Crystal & Space group & Theory & Result & measured \\
\hline
rhombohedral Sr3Sb2O6 & R-3, rhombohedral & HSE06 & calculated band-gap energy 4.03 eV & - \\
tetragonal Cu2B4O7 & I41cd, tetragonal & r2SCAN+U & bulk modulus K 64 GPa & - \\
orthorhombic PbCdI4 & Pnma, orthorhombic & r2SCAN+rVV10 & calculated band-gap energy 2.71 eV & - \\
monoclinic Sc2Rh3Al9 & C2/c, monoclinic & r2SCAN & vF (rms) 4.36 10⁵ m/s; a-axis plasma frequency 3.53 eV; plasma energy along the b direction 3.72 eV; plasma frequency along the c axis 2.57 eV & - \\
KC5 & Pmmm & r2SCAN & mean atomic volume 12.0 A^3/atom & - \\
orthorhombic Ga2S3 (gallium sesquisulfide) & Iba2, orthorhombic & r2SCAN & shear modulus μ 21 GPa; E 50 GPa & - \\
triclinic Mg5TeSe3S & P1, triclinic & r2SCAN & r2SCAN electronic dielectric constant 4.35 & - \\
trigonal CaLaBiO2F4 & P3m1, trigonal & PBE0 & calculated band-gap energy 5.80 eV & - \\
Ca2AgSi2 & C2/m & PBEsol & mean atomic volume 21.3 A^3/atom & - \\
tetragonal TiAl2Ge & I4/mmm, tetragonal & LDA & density 4.85 g/cm³; ΔE vs. competing phases 3 meV atom⁻¹; D(EF) 0.49 per eV per atom & - \\
monoclinic GeAs2O7 & P21/c, monoclinic & r2SCAN+rVV10 & calculated direct gap Eg^dir 3.62 eV & - \\
monoclinic ZrTeO4 & P21/c, monoclinic & r2SCAN & static relative permittivity 29.4 & - \\
tetragonal Ba2Sr2Zr3O8Se2 & I4/mmm, tetragonal & HSE06 & calculated direct gap Eg^dir 2.83 eV; calculated Eg (with SOC) 2.67 eV & - \\
triclinic Ca4NiHf3O12 & P-1, triclinic & r2SCAN & formation energy from the elements -3.17 eV per atom & - \\
h-BN-type zinc(II) oxide & - & HSEsol & calculated band-gap energy 2.68 eV & ZnO (phase not stated): band gap = 3.2 eV (near room temperature) \\
hexagonal Ag2HfSi3O9 & P63/m, hexagonal & HSE06 & mean atomic volume 13.1 A^3/atom & - \\